Simulation summary

InP₄N₇ (Pmn2₁) / r2SCAN / elastic stiffness C11 252 GPa / elastic stiffness C12 63.6 GPa / elastic stiffness C13 46.7 GPa / elastic stiffness C22 245 GPa / elastic stiffness C23 32.7 GPa / elastic stiffness C33 282 GPa
YTaPd₂Sn₂ (Pmn2₁) / HSE06 / calculated bandgap 0.52 eV
Cs₃Tl₃CdCl₈ (R-3m) / r2SCAN+rVV10 / cell volume per atom 37.1 Å³ per atom
BaLa₂PtO₅ (P4/mbm) / r2SCAN + spin-orbit coupling / SOC-induced valence-band spin splitting 0.00 meV / valence-band spin-splitting constant 0.00 eV Å / conduction band spin-splitting energy 0.00 meV / spin-splitting coefficient αCB 0.00 eV Å
C₁₂H₃₂Cl₂MgN₄O₆ (P-1) / r2SCAN+rVV10 / bulk/shear modulus ratio 2.53 / longitudinal acoustic velocity 3.91 km/s / shear wave velocity 1.99 km/s / average sound velocity 2.23 km/s / θD 320 K / glass limit of κ_lat 1.0 W/(m K)
C₁₆H₁₅ClN₂O (P-1) / r2SCAN+rVV10 / cell volume per atom 9.7 Å³ per atom
Y₆C₃OS₂ (C2/m) / r2SCAN / 4d orbital population per Y atom (occupied states) 1.7 / normalized first moment of the occupied Y 4d projected density of states about EF -2.40 eV / 2p orbital population per C atom (occupied states) 3.4 / normalized first moment of the occupied C 2p projected density of states about EF -1.04 eV / 2p orbital population per O atom (occupied states) 5.0 / normalized first moment of the occupied O 2p projected density of states about EF -3.69 eV
Fr₂Ag₂TiSe₄ (C222) / r2SCAN+rVV10 / electron effective mass along [100] 0.74 m_0 / me* along b 1.1 m_0 / electron effective mass along the c axis 1.1 m_0